Simulation summary

- Be1 O1 Ru3 (P3m1, trigonal): r2SCAN V/N 10.9 Å^3/atom
- C2 Ta1 W1 (R3̄m, rhombohedral): r2SCAN rigidity modulus 216 GPa, tensile modulus 540 GPa